* Al5As3Se3 (Pmm2): PBEsol, with HSE06's band energies ambipolar mobility 16.3 cm²/(V s)
* CoSbS (P2_13, cubic): PBEsol, with HSE06's band energies ambipolar mobility 82 cm²/(V s)
* zinc-blende MgSe: PBEsol, with HSE06's band energies ambipolar mobility 32.3 cm²/(V s)
* Cs2AgAlCl6 (Fm-3m, cubic), carriers: both: PBEsol, with HSE06's band energies ambipolar mobility 2.32 cm²/(V s)